Computed values

[r2SCAN] orthorhombic Pb2IF3 [Cmcm]: average atomic basin volume of lead from Bader analysis = 25.1 Å³, average atomic basin volume of iodine from Bader analysis = 49.9 Å³, average atomic basin volume of fluorine from Bader analysis = 15.3 Å³
[r2SCAN] tetragonal MgLa2S4 [I-42d]: average atomic basin volume of lanthanum from Bader analysis = 20.3 Å³, average atomic basin volume of magnesium from Bader analysis = 6.7 Å³, average atomic basin volume of sulfur from Bader analysis = 28.6 Å³
[r²SCAN+rVV10] hexagonal Mo3Rb2As3 [P-6m2]: average atomic basin volume of rubidium from Bader analysis = 30.1 Å³, average atomic basin volume of molybdenum from Bader analysis = 15.4 Å³, average atomic basin volume of arsenic from Bader analysis = 33.8 Å³
[r²SCAN+U] o-MnLiO2: average atomic basin volume of lithium from Bader analysis = 3.0 Å³, average atomic basin volume of manganese from Bader analysis = 7.8 Å³, average atomic basin volume of oxygen from Bader analysis = 13.0 Å³
[r²SCAN+rVV10] MgAl2Te2Se2 [P1]: average atomic basin volume of magnesium from Bader analysis = 7.3 Å³, average atomic basin volume of aluminum from Bader analysis = 7.3 Å³, average atomic basin volume of tellurium from Bader analysis = 48.5 Å³, average atomic basin volume of selenium from Bader analysis = 40.9 Å³
[r2SCAN] tetragonal AuNi2Sc5 [I4/mcm]: average atomic basin volume of scandium from Bader analysis = 13.0 Å³, average atomic basin volume of nickel from Bader analysis = 24.9 Å³, average atomic basin volume of gold from Bader analysis = 36.6 Å³
[r2SCAN] monoclinic wolframite-type WCuO4 [P2/c]: average atomic basin volume of copper from Bader analysis = 9.0 Å³, average atomic basin volume of tungsten from Bader analysis = 8.9 Å³, average atomic basin volume of oxygen from Bader analysis = 11.8 Å³
[r²SCAN+rVV10] Na3Y3ThTe8 [R-3m]: average atomic basin volume of sodium from Bader analysis = 10.1 Å³, average atomic basin volume of yttrium from Bader analysis = 16.4 Å³, average atomic basin volume of thorium from Bader analysis = 23.7 Å³, average atomic basin volume of tellurium from Bader analysis = 49.3 Å³
[r2SCAN] orthorhombic Au2PtSr6 [Pnnm]: average atomic basin volume of strontium from Bader analysis = 31.9 Å³, average atomic basin volume of platinum from Bader analysis = 55.5 Å³, average atomic basin volume of gold from Bader analysis = 59.8 Å³
[r²SCAN+rVV10] orthorhombic GaYbRbTe3 [Cmcm]: average atomic basin volume of rubidium from Bader analysis = 29.6 Å³, average atomic basin volume of ytterbium from Bader analysis = 17.5 Å³, average atomic basin volume of gallium from Bader analysis = 18.2 Å³, average atomic basin volume of tellurium from Bader analysis = 48.1 Å³
[r²SCAN+rVV10] tetragonal AuNp2Sb4 [P-4m2]: average atomic basin volume of neptunium from Bader analysis = 22.4 Å³, average atomic basin volume of gold from Bader analysis = 24.7 Å³, average atomic basin volume of antimony from Bader analysis = 29.5 Å³
[r2SCAN] orthorhombic Al4PtRhSc2 [Amm2]: average atomic basin volume of scandium from Bader analysis = 11.6 Å³, average atomic basin volume of rhodium from Bader analysis = 33.0 Å³, average atomic basin volume of platinum from Bader analysis = 35.0 Å³, average atomic basin volume of aluminum from Bader analysis = 11.6 Å³
[r²SCAN+U] rhombohedral EuMnC2O6 [R-3]: average atomic basin volume of europium from Bader analysis = 18.7 Å³, average atomic basin volume of manganese from Bader analysis = 10.0 Å³, average atomic basin volume of carbon from Bader analysis = 3.3 Å³, average atomic basin volume of oxygen from Bader analysis = 14.3 Å³
[r²SCAN+rVV10] defect chalcopyrite Ga2HgSe4: average atomic basin volume of mercury from Bader analysis = 25.8 Å³, average atomic basin volume of gallium from Bader analysis = 14.6 Å³, average atomic basin volume of selenium from Bader analysis = 30.9 Å³
[r2SCAN] trigonal In2Pd3Y [P-3m1]: average atomic basin volume of yttrium from Bader analysis = 14.1 Å³, average atomic basin volume of palladium from Bader analysis = 20.6 Å³, average atomic basin volume of indium from Bader analysis = 18.0 Å³
[r2SCAN] ScFe4B4 [P42/n]: average atomic basin volume of scandium from Bader analysis = 10.8 Å³, average atomic basin volume of iron from Bader analysis = 10.4 Å³, average atomic basin volume of boron from Bader analysis = 9.5 Å³